DFT results

At the DFT-r2SCAN level, Ti2MoCo6Ni3 (R3m, no. 160) shows an electrons per atom (filled shells, Ni 3d) of 8.8 and a band centre from the Fermi level (filled shells, Ni 3d) of -2.34 eV.
According to DFT-r2SCAN, Mg2In3Sn3 (Pmmm, no. 47) has an electrons per atom (filled shells, In 5s) of 1.4, a band centre from the Fermi level (filled shells, In 5s) of -4.91 eV, an electrons per atom (filled shells, In 5p) of 2.0, a band centre from the Fermi level (filled shells, In 5p) of -3.80 eV, an electrons per atom (filled shells, Sn 5s) of 1.6 and a band centre from the Fermi level (filled shells, Sn 5s) of -6.72 eV.
According to DFT-r2SCAN, La2Pt (Pnma, no. 62) has an electrons per atom (filled shells, La 5d) of 2.2, a band centre from the Fermi level (filled shells, La 5d) of -1.86 eV, an electrons per atom (filled shells, La 4f) of 0.2, a band centre from the Fermi level (filled shells, La 4f) of -2.00 eV, an electrons per atom (filled shells, Pt 5d) of 8.8 and a band centre from the Fermi level (filled shells, Pt 5d) of -3.50 eV.
According to DFT-r2SCAN, Y4NiIr2 (R-3m) has an electrons per atom (filled shells, Y 4d) of 2.1, a band centre from the Fermi level (filled shells, Y 4d) of -2.36 eV, an electrons per atom (filled shells, Ni 3d) of 8.9, a band centre from the Fermi level (filled shells, Ni 3d) of -1.69 eV, an electrons per atom (filled shells, Ir 5d) of 8.1 and a band centre from the Fermi level (filled shells, Ir 5d) of -2.72 eV.